First-principles data

Calculations on Zn in place of one Ti atom 0.6 Å below the Si/Ti-terminated C54-TiSi2(131) surface (axes a < b < c) with BEEF-vdW on rescaled rev-vdW-DF2 geometries (remark: the same calculation in rev-vdW-DF2 missed its lab check on pure metals) yield a substitution energy of Zn for Ti relative to bulk Zn and bulk Ti of 2.26 eV and an E_seg (vs. equivalent site 4.6 Å deep, negative when this site is preferred) of -0.89 eV.
With RPBE on rescaled rev-vdW-DF2 geometries, we obtain for Ni-doped Ru(10-11) (one substitutional dopant, site 4.4 Å below the surface) (remark: the same calculation in rev-vdW-DF2 missed its lab check on pure metals) an energy change on replacing one Ru with Ni (solid Ru and ferromagnetic solid Ni reservoirs) of 0.34 eV.
Calculations on Si/Ti-terminated TiSi(210) with one Ti atom 0.8 Å below the surface replaced by Cu (axes b < c < a) with rev-vdW-DF2 (remark: this method missed its lab check on pure metals) yield a substitution energy of Cu for Ti relative to bulk Cu and bulk Ti of 2.01 eV and an E_seg (vs. equivalent site 5.1 Å deep, negative when this site is preferred) of -0.85 eV.